Computed values

* Ba3Cu6O8Br2 (P4/mmm): r2SCAN+rVV10 maximum local magnetic moment 0.60 μB, μ_0M_s 0.00 T, magnitude of the spin polarisation of the Fermi-level density of states 0.0 %, min(E_non-FM) − EFM -38 meV per magnetic atom
* NaVH5 (P4/nmm): DFT (PBE) mean atomic volume 7.3 A^3/atom
* Sr2CaF6 (P-3m1): r2SCAN meta-GGA magnetic moment per atom 0.00 μB/atom
* Cs2LiScBr6 (P-3m1): r2SCAN meta-GGA mean atomic volume 33.2 A^3/atom